Task: estimate the DFT-r2SCAN result for Sn-119 Mossbauer data on Ti6Sn2N (titanium tin nitride) (space group P-3m1, no. 164).
Answer: isomer shift against CaSnO3 or SnO2 (Sn) 1.49 mm/s, quadrupole splitting (Sn) -0.06 mm/s, field gradient Vzz (Sn) 0.72 ×10²¹ V/m² and field gradient's asymmetry (Sn) 0.00